Computed values

formula, symmetry, functional, result
Sc3In2N5, Immm, PBEsol, lattice constant a 3.220 Å; lattice constant b 4.567 Å; lattice constant c 16.01 Å; density 6.130 g/cm³; mean distance to the nearest neighbour 2.242 Å; mean distance from In to its 6 nearest neighbours 2.300 Å
HfZrSe2Te2, C2/m, PBE+D3(BJ), lattice constant a 14.23 Å; lattice constant b 3.761 Å; lattice constant c 6.596 Å; density 7.121 g/cm³; mean distance to the nearest neighbour 2.743 Å; β of the conventional cell 115.6 °